DFT-PBE run on Ge3Si5 in Amm2 (remark: doubtful: it includes the strain energy of another functional's geometry) finished: formation energy per atom = 0.03 eV atom⁻¹
MACE-MPA-0 (machine-learned potential) run on HfReS2Se2 in P3m1 (remark: doubtful: it includes the strain energy of another functional's geometry) finished: formation energy per atom = -0.71 eV atom⁻¹